Simulation summary

crystal  space group  case  functional  result
W2NbTaSe8  P3m1, trigonal  neutral vacancy on the Se sublattice (V_Se) (site 1 of 8), 36-atom cell  r2SCAN meta-GGA  electronic DOS in a window of about ±0.4 eV centered on the Fermi energy 0.291 states/eV per atom
CsRbBr2F2  I4mm  (100) surface, 10.4 Å film  DFT (PBEsol)  calculated electronic band gap 2.02 eV